Computed values

At the r²SCAN level, a neutral Cu-on-Fe antisite in Fe2Ni9Cu (space group P4/mmm) (48-atom cell, from the pure elements) (remark: doubtful: it includes the strain energy of another functional's geometry) shows a defect formation enthalpy ΔHf of 0.7 eV.

At the TM level, a neutral boron interstitial in Au3Cu13 (space group #38) (gold-rich, 32 atoms/cell) (remark: doubtful: it includes the strain energy of another functional's geometry) shows a defect formation enthalpy ΔHf of 1.5 eV.